Computed values

Compound & Case & Functional & Remark & Isotropic hyperfine coupling constant a$_{iso}$ for ¹¹⁵In [MHz] & Anisotropic ¹¹⁵In hyperfine interaction constant b (A∥ = a + 2b) [MHz] \\
\hline
bixbyite In$_2$O$_3$ & tin-zinc pair ($\mathrm{Sn_{In}}$–$\mathrm{Zn_{In}}$), charge +1, spin 1/2, on the In site with 6 O at a mean 2.19 Å and the In site with 6 O at a mean 2.19 Å, about C1 symmetry, nucleus: In with 6 O at 2.15 to 2.19 Å, 2.17 Å from the atom with the most spin & PBEsol on HSE06 geometries & a lower, rearranged state exists; the isotropic part lacks core polarization & -107 & -2.30 \\